Calculated properties

CoGa2VTe6 [P3m1]; HSE06+D3 (remark: the magnetic order is undecided); net spin moment: 0.20 μB/atom
ScZrTiFe₆ [I4̄m2, #119]; r2SCAN; net spin moment: 1.14 μB/atom
FeIr4Al2B [Amm2]; r2SCAN (remark: the magnetic order is undecided); net spin moment: 0.53 μB/atom
BaNi₂Al [Pmmn, #59]; r2SCAN; net spin moment: 0.00 μB/atom
TaN₂ [P1̄, #2]; r2SCAN; net spin moment: 0.00 μB/atom
AuGaSiO₅ [Pnnm, #58]; r2SCAN; net spin moment: 0.00 μB/atom
xenotime YPO₄ [I4₁/amd, #141]; r2SCAN+rVV10; net spin moment: 0.00 μB/atom
HfSi₆ [Pmn2₁, #31]; r2SCAN; net spin moment: 0.00 μB/atom